PET-MAD-S 1.6 (machine-learned potential) run on MoTiN2 in P-6m2 finished: Voigt–Reuss–Hill shear modulus = 172.2 GPa, polycrystalline Young's modulus (Hill) = 416.4 GPa, c11 = 471.6 GPa, c12 = 158.0 GPa, c13 = 95.13 GPa, c33 = 508.3 GPa
PET-OMat-S (machine-learned potential) run on Cu5 Ni4 Sn3 in P3m1 finished: Voigt–Reuss–Hill shear modulus = 26.80 GPa, polycrystalline Young's modulus (Hill) = 75.44 GPa, c11 = 213.2 GPa, c12 = 109.6 GPa, c13 = 85.55 GPa, c33 = 235.2 GPa
PET-OMat-S (machine-learned potential) run on I1 La1 Na1 P1 in P4/mmm finished: Voigt–Reuss–Hill shear modulus = 23.47 GPa, polycrystalline Young's modulus (Hill) = 58.73 GPa, c11 = 93.82 GPa, c12 = 41.93 GPa, c13 = 9.39 GPa, c33 = 62.90 GPa
PET-OMAD-S (machine-learned potential) run on Ta1 Ti1 in Cmmm finished: Voigt–Reuss–Hill shear modulus = 16.15 GPa, polycrystalline Young's modulus (Hill) = 46.57 GPa, polycrystalline Poisson's ratio ν (Hill average) = 0.442, polycrystalline longitudinal sound velocity = 3.724 km/s, polycrystalline shear wave velocity = 1.202 km/s, elastic-constant Debye temperature TD = 158.4 K
PET-MAD-S 1.6 (machine-learned potential) run on C2 Ge2 Hf1 Si3 in Cm finished: Voigt–Reuss–Hill shear modulus = 72.36 GPa, polycrystalline Young's modulus (Hill) = 181.9 GPa
PET-MAD-S 1.6 (machine-learned potential) run on Al2 As3 Ga4 N3 in P3m1 finished: Voigt–Reuss–Hill shear modulus = 54.59 GPa, polycrystalline Young's modulus (Hill) = 139.3 GPa, c11 = 169.0 GPa, c12 = 54.18 GPa, c13 = 73.36 GPa, c33 = 201.6 GPa
MACE-MPA-0 (machine-learned potential) run on Mn1 Ni9 Pt1 Ru1 in P4mm finished: Voigt–Reuss–Hill shear modulus = 94.23 GPa, polycrystalline Young's modulus (Hill) = 245.0 GPa, c11 = 289.3 GPa, c12 = 164.5 GPa, c13 = 162.6 GPa, c33 = 279.0 GPa
PBEsol run on Al1 Ga2 Sb3 in P3m1 finished: Voigt–Reuss–Hill shear modulus = 30.36 GPa, polycrystalline Young's modulus (Hill) = 76.37 GPa, c11 = 98.34 GPa, c12 = 32.76 GPa, c13 = 26.58 GPa
SevenNet-l3i5 (machine-learned potential) run on In2 Ni1 Pd1 Sn4 in P3̄m1 finished: Voigt–Reuss–Hill shear modulus = 11.81 GPa, polycrystalline Young's modulus (Hill) = 33.06 GPa, c11 = 64.32 GPa, c12 = 46.04 GPa, c13 = 47.08 GPa, c33 = 91.14 GPa
optB88-vdW run on Mo1 S1 Se1 in P6₃mc finished: Voigt–Reuss–Hill shear modulus = 36.03 GPa, polycrystalline Young's modulus (Hill) = 88.08 GPa, c11 = 187.1 GPa, c12 = 48.92 GPa, c13 = 12.02 GPa
PET-OMat-S (machine-learned potential) run on C5 Nb1 Si4 in R3m finished: Voigt–Reuss–Hill shear modulus = 97.70 GPa, polycrystalline Young's modulus (Hill) = 251.6 GPa, c11 = 399.1 GPa, c12 = 103.0 GPa, c13 = 78.74 GPa, c33 = 457.4 GPa
SevenNet-l3i5+D3(BJ) (machine-learned potential) run on ordered Sn₀.₂₅Si₀.₇₅O₂ in C2 finished: Voigt–Reuss–Hill shear modulus = 24.36 GPa, polycrystalline Young's modulus (Hill) = 49.42 GPa